First-principles data

| Crystal | Symmetry | Case | Theory | Remark | Result |
|---|---|---|---|---|---|
| laitakarite (Bi4Se3) | - | -1% biaxial strain in the (10-10) plane | CHGNet 0.3.0+D3(BJ) (machine-learned potential) | - | E_strain -0.340 meV atom⁻¹; avg. in-plane stress (+ = tension) 0.281 GPa |
| monoclinic NiV2S4 | C2/m | - | PBEsol+SOC | - | electronic density of states near the Fermi level (within about 0.4 eV) 0.684 states/eV per atom |
| Tl2MnSnTe4 | I-42m | -2% biaxial strain in the (001) plane | HSE06 | - | calculated E_gap 0.9 eV |
| rhombohedral AuScO2 | R-3m | - | GW (G0W0@PBE) | - | calculated smallest direct gap 3.061 eV |
| monoclinic C13H10N4Se5 | C2 | - | RS-DDH | - | calculated smallest direct gap 1.779 eV |
| orthorhombic AuSbS2 | Pnma | - | evGW@r²SCAN | - | absorption edge at α = 10 μm⁻¹ 1.954 eV; optical reflectivity at a wavelength of 589 nm 42.14 %; real part of the complex refractive index at 589 nm 4.558; extinction coefficient at 589 nm 0.787; real part of the complex refractive index at 193 nm 1.907; extinction coefficient at 193 nm 2.022 |
| cubic Ti3InN | Pm-3m | -1% biaxial strain in the (001) plane | r2SCAN | - | E_strain -2.357 meV atom⁻¹; avg. in-plane stress (+ = tension) 0.536 GPa |
| trigonal MgMnH6 | P312 | - | PBEsol+DMFT | not the ground state | largest long-lived d-shell local moment in the paramagnetic state 3.249 μ_B; maximum equal-time d-shell moment 3.438 μ_B |